Cr5Rh [#65]; r2SCAN meta-GGA; states at the Fermi level: 0.57 per eV per atom
RhPt3Cu [#11]; r2SCAN meta-GGA; states at the Fermi level: 1.23 per eV per atom
Ca2YTe3 [#71]; r2SCAN+rVV10; states at the Fermi level: 0.35 per eV per atom
HfAgZn11 [C2/m]; r2SCAN meta-GGA; states at the Fermi level: 0.20 per eV per atom
CaOs2P2 [I4/mmm]; r2SCAN meta-GGA; states at the Fermi level: 0.26 per eV per atom
V6W5Cr [#71]; r2SCAN meta-GGA; states at the Fermi level: 0.76 per eV per atom
MgCrPt6 [#123]; r2SCAN meta-GGA; states at the Fermi level: 1.15 per eV per atom
Sr2Ag4InGa3 [#115]; r2SCAN meta-GGA; states at the Fermi level: 0.44 per eV per atom
LaSc2 [#164]; r2SCAN meta-GGA; states at the Fermi level: 0.95 per eV per atom
Ti6BeSb2 [#189]; r2SCAN meta-GGA; states at the Fermi level: 0.59 per eV per atom
BaSr2SbN [#123]; r2SCAN+rVV10; states at the Fermi level: 0.023 per eV per atom
Hf8Al [#139]; r2SCAN meta-GGA; states at the Fermi level: 0.83 per eV per atom
SrMgGa2 [#62]; r2SCAN meta-GGA; states at the Fermi level: 0.42 per eV per atom
PrNiSi2 [#63]; r2SCAN meta-GGA; states at the Fermi level: 0.41 per eV per atom
CsTlPb [#8]; r2SCAN meta-GGA; states at the Fermi level: 0.39 per eV per atom
MgNiP [P-62m]; r2SCAN meta-GGA; states at the Fermi level: 0.47 per eV per atom
YIrSbO [#129]; r2SCAN meta-GGA; states at the Fermi level: 0.31 per eV per atom
Y2PtSi3 [#44]; r2SCAN meta-GGA; states at the Fermi level: 0.40 per eV per atom
Am2O2Cl [#164]; r2SCAN meta-GGA; states at the Fermi level: 1.15 per eV per atom
Mg8NiPt2 [#71]; r2SCAN meta-GGA; states at the Fermi level: 0.32 per eV per atom
YSc3Ni2 [#26]; r2SCAN meta-GGA; states at the Fermi level: 0.89 per eV per atom
SrAu4Al8Si [#139]; r2SCAN meta-GGA; states at the Fermi level: 0.22 per eV per atom
La4Bi2SbTe [#10]; r2SCAN+rVV10; states at the Fermi level: 0.30 per eV per atom
Y2Ni2In [#127]; r2SCAN meta-GGA; states at the Fermi level: 0.63 per eV per atom